Calculated properties

Crystal & Space group & Case & Theory & Remark & Result \\
\hline
MoTaTe4 & P-6m2 & Ta_{Mo}^0, supercell of 24 atoms & DFT (LDA) & doubtful & density of states within about 0.4 eV of the Fermi level 0.598 states/eV per atom \\
MoTiS2Se2 & P3m1 & Sb_{Se} (next to 3 Ti), on 1 of 8 sublattice sites & r2SCAN+D3(BJ) & - & density of states within about 0.4 eV of the Fermi level 0.309 states/eV per atom \\
NbTaCN & Pm & W_{Nb} (site 3 of 3), on 1 of 6 sublattice sites & DFT-PBEsol & - & density of states within about 0.4 eV of the Fermi level 0.365 states/eV per atom \\
MoSi2C3 & P3m1 & neutral C vacancy (site 5 of 6), 48-atom cell & DFT (LDA) & - & density of states within about 0.4 eV of the Fermi level 0.262 states/eV per atom \\
Ga2SrH2 & P-3m1 & V_{Sr}^0, supercell of 40 atoms & DFT (LDA) & - & density of states within about 0.4 eV of the Fermi level 0.143 states/eV per atom \\
Ir3Fe & Pm-3m & - & DFT-PBEsol & doubtful & density of states within about 0.4 eV of the Fermi level 1.124 states/eV per atom \\
ordered Zr0.25Ti0.75N & Pm-3m & V_{N}^0 (next to 6 Ti), supercell of 32 atoms & DFT (r2SCAN) & - & density of states within about 0.4 eV of the Fermi level 0.410 states/eV per atom \\
W3NbS4Se4 & Pm & - & GFN1-xTB (tight binding) & - & density of states within about 0.4 eV of the Fermi level 0.310 states/eV per atom \\
TiWO4 & Imm2 & Sc_{Ti}, on 1 of 4 sublattice sites & DFT-PBEsol & - & density of states within about 0.4 eV of the Fermi level 0.292 states/eV per atom \\
BeGePAs & R3m & As_{Ge}^0, supercell of 28 atoms & DFT-PBEsol & - & density of states within about 0.4 eV of the Fermi level 0.144 states/eV per atom \\
FeSe & - & P_{Se} in a sheet, 5.56% P-doped & DFT-PBEsol & doubtful & density of states within about 0.4 eV of the Fermi level 0.765 states/eV per atom \\
ordered CdSe0.75Te0.25 & P4/mmm & Cl_{Te}, on 1 of 4 sublattice sites & DFT-PBEsol & doubtful: the average over energy may be far from the value at the Fermi level itself, and can even change the other way & density of states within about 0.4 eV of the Fermi level 0.153 states/eV per atom \\
Sn6Ge3PbSi2 & C2 & - & DFT (r2SCAN) & - & density of states within about 0.4 eV of the Fermi level 0.063 states/eV per atom \\
ScZr3N4 & Pm-3m & B_{N} (next to 2 Sc and 4 Zr), on 1 of 16 sublattice sites & DFT-PBE & - & density of states within about 0.4 eV of the Fermi level 0.279 states/eV per atom \\
NbSi2C3 & P3m1 & - & DFT (LDA) & - & density of states within about 0.4 eV of the Fermi level 0.308 states/eV per atom \\
cubic LuH2 & - & C_{i}^0, supercell of 24 atoms & optB88-vdW & - & density of states within about 0.4 eV of the Fermi level 0.130 states/eV per atom \\
TaC & P63mc & neutral Ta vacancy (site 2 of 2), 32-atom cell & revTPSS & - & density of states within about 0.4 eV of the Fermi level 0.375 states/eV per atom \\
hcp Au & P63/mmc & V_{Au}^0, supercell of 36 atoms & DFT-PBE & - & density of states within about 0.4 eV of the Fermi level 0.283 states/eV per atom \\
TaSi5C6 & P3m1 & - & DFT (r2SCAN) & doubtful: the average over energy may be far from the value at the Fermi level itself, and can even change the other way & density of states within about 0.4 eV of the Fermi level 0.155 states/eV per atom \\
TiWSi2 & P-6m2 & Ga_{Si}, 5.56% Ga-doped & vdW-DF-cx & - & density of states within about 0.4 eV of the Fermi level 0.513 states/eV per atom \\
Al3CuNiPt & R3m & Pb_{Pt}, 14.3% Pb-doped & DFT (r2SCAN) & - & density of states within about 0.4 eV of the Fermi level 0.473 states/eV per atom \\
TiTaCN & R3m & S substituting for N, 1 in 7 & DFT-PBE & - & density of states within about 0.4 eV of the Fermi level 0.342 states/eV per atom \\
TaWS2Se2 & P3m1 & As_{Se} (next to 3 Ta), on 1 of 8 sublattice sites & PBE+D3(BJ) & - & density of states within about 0.4 eV of the Fermi level 0.388 states/eV per atom \\
Co2MnGe & Fm-3m & Ni_{Co}, 25% Ni-doped & PW91 & - & density of states within about 0.4 eV of the Fermi level 0.549 states/eV per atom; net spin moment of the cell 10.05 μB; largest spin moment on one atom 3.117 μB \\